Computed values

YScRh2B4 in Pmn21 by PBE → ΔEf -0.74 eV per atom
AuGaAl in P4/nmm by r2SCAN → ΔEf -0.36 eV per atom
TlAgTe in P4/nmm by r2SCAN → ΔEf -0.25 eV per atom [experiment: TlAgTe (Pnma): formation enthalpy -62.8 kJ/mol (298 K, EMF)]
NbSe2Cl2 in C2/m by HSE06 → ΔEf -1.07 eV per atom
Sn3O4 in P21/c by HSE06 → ΔEf -1.43 eV per atom
Cs2Te·3H2O in P3m1 by r2SCAN → ΔEf -1.10 eV per atom
CuCoO2 in P6_3/mmc by r2SCAN+U → ΔEf -1.05 eV per atom
CaYNi2As2 in P6_3/mmc by r2SCAN → ΔEf -1.05 eV per atom
Y3CuO6 in P-1 by r2SCANh → ΔEf -3.08 eV per atom
Ir2Be2B in P4/nmm by r2SCAN → ΔEf -0.41 eV per atom
CaPb3 in Imm2 by r2SCAN → ΔEf -0.30 eV per atom
SrPd2Tl2 in I4/mmm by PBEsol → ΔEf -0.35 eV per atom